compound	system	theory	remark	result
ring opening of adsorbed cyclo[BBB] to adsorbed BBB on Mo(321)	-	harmonic transition-state theory on rev-vdW-DF2	this method missed its lab check on barriers	base-10 logarithm of the forward reaction rate constant in s⁻¹ at 200 °C 11.5; base-10 logarithm of the forward reaction rate constant in s⁻¹ at 300 °C 11.8; base-10 logarithm of the forward reaction rate constant in s⁻¹ at 400 °C 12.0; log10 k_b(300 °C) in s⁻¹, backward reaction 9.3
Ir–acac bond cleavage on Ir(111) (Ir(acac)(CO)2* → Ir(CO)2* + acac*)	acac: acetylacetonate	harmonic transition-state theory on r2SCAN+rVV10//rev-vdW-DF2	the same calculation in rev-vdW-DF2 missed its lab check on barriers; a much lower path may exist; DFT didn't follow the whole path	base-10 logarithm of the forward reaction rate constant in s⁻¹ at 200 °C 0.5; base-10 logarithm of the forward reaction rate constant in s⁻¹ at 300 °C 2.6; base-10 logarithm of the forward reaction rate constant in s⁻¹ at 400 °C 4.0; log10 of the reverse rate constant in s⁻¹ at 300 °C, per site at unit coverages 5.5; log10 of the reactive uptake coefficient per gas-surface collision at T = 300 °C 0.0